Simulation summary

Within HSE06, a (101) slab of nickel niobium germanide (NiNbGe$_{2}$) in P4/nmm, no. 129 (10.1 Å thin film) is found to have a theoretical band-gap energy of 0.00 eV. YSc3Sb3Te in Amm2 was studied in r2SCAN, where its enthalpy of formation equals -1.26 eV per atom. Within LAK, rubidium silver gold hydride (Rb$_{2}$AgAuH$_{6}$) in I4/mmm, no. 139 (remark: doubtful) is found to have an electron band mass of 0.93 mₑ. Within PBEsol, silver replacing gold (Ag$_\text{Au}$) in A15 Ta$_{3}$Au in Pm$\bar{3}$n, no. 223 (1 of 8 replaced) is found to have an energy of substitution of 1.15 eV. Within PBEsol, the neutral silicon self-interstitial (Si$_\text{i}$) in SnGeSi$_{4}$N$_{8}$ in I$\bar{4}$, no. 82 (relative to the pure elements, supercell of 56 atoms) (remark: doubtful: the cell isn't fully relaxed) is found to have a formation energy of 4.91 eV. Within r2SCAN, a (001) slab of VSi$_{2}$O$_{6}$ in C2/c, no. 15 (7.5 Å thin film) is found to have an E$_{vac}$ − E$_{F}$ of 7.17 eV. Lead replacing indium (Pb$_\text{In}$) (site 2 of 4) in indium gallium aluminum antimonide (In$_{4}$GaAlSb$_{6}$) in Pmm2, no. 25 (1 of 8 replaced) was studied in vdW-DF2, where its D(E) averaged from about 0.4 eV below to about 0.4 eV above E$_{F}$ equals 0.459 states/eV per atom. Within rVV10, iron replacing platinum (Fe$_\text{Pt}$) (next to 5 Se and 1 Te) in Ti$_{2}$Pt$_{2}$Se$_{7}$Te in Pm, no. 6 (1 of 4 replaced) is found to have a D(E) averaged from about 0.4 eV below to about 0.4 eV above E$_{F}$ of 0.541 states/eV per atom, a degree of spin polarisation around E$_{F}$ of -16.28 %, a net spin magnetic moment per cell of 1.633 μB and a largest local spin magnetic moment μ$_{spin}$ of 1.530 μB.